Computed values

[GW (G₀W₀@PBEsol)] ZrGeO₄ (Cmmm): calculated band gap Eg = 3.09 eV
[PBE+D3(BJ)] ZrWMo₂S₈ (Pmm2): volume per atom = 18.2 A^3/atom